First-principles data

formula  symmetry  functional  Debye characteristic temperature from elastic data [K]
Ga3In2As4Sb  Cm, monoclinic  GFN1-xTB (tight binding)  219.0
Ti2WNi intermetallic  Fm-3m, cubic  DFT-PBEsol  400.4